Simulation summary

Crystal & Space group & Theory & Mean lattice thermal conductivity at 300 K [W/(m K)] & Mean lattice thermal conductivity at 300 K with a single isotope of each element [W/(m K)] \\
\hline
orthorhombic Al$_{2}$In$_{2}$P$_{3}$As & Pmm2, No. 25 & PET-OMat-S+D3(BJ) (machine-learned potential) & 18.77 & 18.81 \\